At the r2SCAN with HSE06 band edges level, TiAl on SiGe(110) (remark: this method failed its lab check) shows an electron barrier of 0.55 eV and a hole barrier of 0.48 eV.
At the r²SCAN level, C49-TiSi₂(131)/Si(111) interface with Te substituted for Si (1.3·10¹⁴ at./cm²) (remark: an idealized interface; this method failed its lab check) shows a shift of the electron barrier (doped less clean) of -0.37 eV.
According to r2SCAN+rVV10, I4/mmm TiH2(101) on Fm-3m Rb2O(111) (remark: this method failed a lab check: work of separation) has a work of separation of 0.42 J/m².
According to r2SCAN+rVV10, PtTe(0001) [R3̄m] on top of NaCl(100) [Fm3̄m] (remark: this method failed a lab check: work of separation) has a work of separation of 0.23 J/m².
At the r2SCAN+rVV10 level, ScSe(100) [Fm3̄m] on top of Na₂HgO₂(001) [I4/mmm] shows a shortest distance across of 1.76 Å and an interface dipole of 0.09 eV.
At the r2SCAN+rVV10 level, Co₂FeAl(110) [Fm3̄m] on top of SrTa₂O₆(100) [Pnma] shows a shortest distance across of 1.99 Å and an interface dipole of 1.62 eV.
At the r2SCAN+rVV10 level, an Y(0001) coating on Hf-terminated HfB₂(0001) (aluminium diboride type) shows a work of separation of 3.19 J/m², a work of adhesion (at most twice the metal's surface energy) of 2.42 J/m², a contact angle of 0 degrees and a spacing of 2.92 Å.
According to r2SCAN+rVV10 with HSE06 band edges, an AlF₃(011̄2) [R3̄c]/AlN(101̄0) [P6₃mc] junction has a valence offset (film less substrate) of -4.44 eV and a conduction offset (film less substrate) of 0.66 eV.
At the HSE level, P-4m2 CdZnTe2(112) [zincblende (110)] on P-4m2 InGaSb2(100) [zincblende (110)], fit 4 (remark: not checked against measurements) shows a valence offset (film less substrate) of -0.77 eV and a conduction offset (film less substrate) of 0.65 eV.
According to r²SCAN, ZrZn2 on AlGaN2(0001) has an interface energy of -0.71 J/m².
According to r²SCAN, VB2 on 6H-SiC(0001) has an interface energy of 1.36 J/m².
According to r2SCAN+rVV10, P-3m1 Ag2F(10-10) on Pnma Sb2Se3(100) (remark: this method failed a lab check: work of separation) has a work of separation of 0.61 J/m².
At the r2SCAN with HSE06 band edges level, the ZrCr₂/InGaAs₂(001) interface (remark: this method failed its lab check) shows an electron barrier of -0.11 eV and a hole barrier of 0.63 eV.
At the r2SCAN+rVV10 level, Fd-3m LuRh2(100) on I41/amd YSi2(001) shows a work of separation of 4.13 J/m², a shortest distance across of 2.29 Å and a contact potential of -0.51 eV.
According to r2SCAN+rVV10, FePt(101) [P4/mmm] on top of MgB₉N(0001) [R3̄m] has a shortest distance across of 2.21 Å and an interface dipole of 0.39 eV.
At the r2SCAN with hybrid band edges level, an a-Sc₂Ti₂O₇ gate dielectric on Si (remark: a learned potential made the glass; this method failed its lab check) shows an electron barrier of 0.273 eV and a hole barrier of 3.698 eV.